Calculated properties

Task: estimate the TASK result for an O vacancy with added H near the interface of Al2O3 on Si(001) (0.2 Å into the amorphous Al2O3 from interface 1, the upper (001) face of Si against Al2O3) (remark: one site in one model; shallow levels aren't counted; its depth differs with its charge).
Answer: stable charge state at the Si VBM 1 e and equilibrium defect charge for the Fermi level at EC of Si -1 e

Task: estimate the r²SCAN ΔSCF result for a Zn atom (neighbours O at 1.88, 1.95, 2.01 and 2.28 Å; nearest metal Ga at 2.87 Å; 2.53 Å from the defect) at an O vacancy (charge +2; the missing O was bonded to 2 In, 1 Ga and 1 Zn; nearest metals Zn at 2.5 Å, In at 2.8 Å, Ga at 2.8 Å, In at 3.3 Å and In at 3.5 Å) in amorphous In-Ga-Zn oxide (In:Ga:Zn = 3:2:1) (remark: not checked against measurements; a learned potential made the glass; includes a lasting rearrangement of the glass; without the cell's charged background, about 0.2 eV higher per unit of positive charge).
Answer: Zn 2p BE shift vs. mean Zn BE of the defect-free film 0.82 eV

Q: What does r²SCAN with a full core hole give for an O atom (of a hydroxyl; neighbours Ga at 1.87 Å (which has 4 O), Zn at 2.00 Å (4 O); H at 0.989 Å; 0.99 Å from the defect) at interstitial H (charge +1; as a hydroxyl; nearest metals Ga at 2.3 Å, Zn at 2.4 Å, Zn at 2.5 Å, Ga at 2.6 Å and Zn at 3.2 Å) in a-InGaZnO4 (cooling rate 3 K/ps) (1 eV broadening, energy scale calibrated to ZnO's measured peak) (remark: not checked against measurements; a learned potential made the glass)?
A: The absolute height of the 1st of 3 peaks in the oxygen K-edge absorption spectrum is 1.17 Mb, the σ_abs at O K-edge peak 2 of 3 is 1.21 Mb and the O K-edge NEXAFS cross section at the 3rd of 3 maxima is 0.42 Mb.

Q: What does GGA-PBEsol give for Cl occupying a lattice O site in a metal/oxide/metal stack of monoclinic HfO2(010) with W(110) contacts and a surplus of 5.6 O atoms per nm² (2.1 Å from the electrode's outer plane at interface 1, at a site bonded to 2 Hf + 2 W, 9.4×10¹³ per cm²) (remark: one site in one model; the defect moves or rebonds away from this site; includes another atom's leaving its site)?
A: The Bader electron transfer from the defect to the electrode is 0.49 and the Bader partial charge of Cl is -0.71 e.

Task: estimate the LAK on r²SCAN geometries result for SiGe:Sb (F-43m, N_Sb = 3.7×10²⁰ cm⁻³, 1.56% of Ge sites) (ordered alloy, periodic array of neutral dopants, at the undoped r2SCAN lattice, no spin-orbit coupling) (remark: not checked against measurements).
Answer: theoretical band gap Eg of the undoped host 1.111 eV

Task: estimate the HSE result for As_Al in corundum (aluminium oxide) (charge -3, spin 1/2, about C1 symmetry) (remark: this charge is never the stable one).
Answer: total aluminum spin population 0.08 electrons, total arsenic spin population 0.53 electrons and total oxygen spin population 0.39 electrons

Task: estimate the ωB97M-V/SMD//B3LYP-D4 result for the third transition state in the aqueous cleavage of the Si-Si bond of Si(SiH3)2(OH)-SiH3 (a cluster model of silicon) by water (4 further explicit waters, in pure water, associative path; at this point: Si-Si breaks and H transfer).
Answer: Wiberg bond order between the central Si and the leaving Si 0.50, IAO partial charge of the central Si 0.88 e and leaving-silicon IAO charge -0.05 e

Q: What does HSE give for the F_i–F_i complex in c-elemental silicon (in its lowest form at each charge)?
A: The lowest eigenvalue of the elastic dipole tensor in charge state 0 (positive for lattice expansion) is 1.2 eV, the middle principal value of the elastic dipole tensor Pij at q = 0 (positive = expands the crystal) is 1.7 eV and the largest principal value of the elastic dipole tensor in charge state 0 (positive for lattice expansion) is 23.8 eV.

Task: estimate the a collision-limit estimate on ωB97M(2)//PBE0-D3(BJ) result for the gas-phase reaction ReCp(CO)2(PEt3) → ReCp(CO)(PEt3) + CO (remark: not checked against measurements).
Answer: maximum possible log10 k∞ at 200 °C, k∞ in s⁻¹ -13.4, maximum possible log10 k∞ at 300 °C, k∞ in s⁻¹ -7.9 and maximum possible log10 k∞ at 400 °C, k∞ in s⁻¹ -4.0

Q: What does r²SCAN+rVV10 on r²SCAN geometries give for an extra Cu atom in phosphosilicate glass with one P to eight Si (charge +1, mean over cells) (remark: not checked against measurements; the glass is a bond-switching model)?
A: The activation barrier for moving 10 Å from the ground-state site is 1.06 eV.

Q: What does r²SCAN give for an O atom (bonded to 3 Ga at 1.85 to 1.90 Å) (the higher in coupling of 2 such) in amorphous Ga2O3 (defect-free, quenched sample 1) (remark: such values missed their lab check; a learned potential made the glass)?
A: The ¹⁷O quadrupolar coupling constant C_Q is 5.36 MHz and the electric field gradient asymmetry parameter is 0.48.

Q: What does GGA-PBEsol give for Sc-doped wurtzite GaN with Sc on 8.33% of cation sites ((0001) film at 0% biaxial strain, one quasi-random Ga44Sc4N48 cell, uniform polarization reversal through the layered hexagonal structure) (remark: the same calculation in r2SCAN+rVV10 missed its lab check; real films switch at far lower fields)?
A: The Ec (intrinsic, max. path slope, forward) is 39.0 MV/cm and the Ec (intrinsic, max. path slope, backward) is 39.0 MV/cm.

Task: estimate the scalar-relativistic r²SCAN result for the Ti + Pd system (two neutral atoms in free space) (lowest electronic state found).
Answer: energy gap between the two lowest electronic configurations found at 1.8 Å 0.30 eV and energy gap between the two lowest electronic configurations found at 2 Å 0.06 eV

Q: What does r²SCAN+rVV10 give for AlCl3 on H-terminated Si0.5Ge0.5(100)-(2×1), with one H per dimer atom (coverage 0.82 per nm², intact) (remark: one random arrangement of the alloy)?
A: The adsorption-induced deformation energy of the surface is 0.12 eV, the molecular deformation energy on adsorption is 0.23 eV, the adsorbate-surface interaction energy E_int at the adsorbed geometry is -1.17 eV, the E_ads,nl (nonlocal dispersion part of the adsorption energy) is -0.29 eV, the adsorption ΔZPE is 0.02 eV and the highest harmonic vibrational frequency of the adsorbate is 581 1/cm.

Task: estimate the GGA-PBEsol result for N at the coincidence interface of Mo(001) with TiN(001) (one solute atom per 0.79 nm², matched at 8:9 surface cells, rotated by 45°, TiN strained by -0.7% and -0.7%) (remark: the same calculation in r2SCAN missed its lab check; an idealized interface, with no sites tried inside the TiN).
Answer: Rice-Wang change in work of separation per solute atom, solute on the TiN fracture surface (negative if embrittling) 2.47 eV

Q: What does binary-encounter-Bethe (BEB) theory on Hartree-Fock orbitals with an ωB97M-V threshold give for gaseous Ru(NMe2)2 (name: bis(dimethylamido)ruthenium) (remark: not checked against measurements; Hartree-Fock's electronic state may differ from DFT's)?
A: The total ionization cross section at an incident electron energy of 50 eV is 20.2 Å², the total ionization cross section at an incident electron energy of 70 eV is 21.5 Å², the total ionization cross section at an incident electron energy of 100 eV is 21.0 Å², the total ionization cross section at an incident electron energy of 200 eV is 16.9 Å², the total ionization cross section at an incident electron energy of 500 eV is 10.0 Å² and the total ionization cross section at an incident electron energy of 1000 eV is 6.09 Å².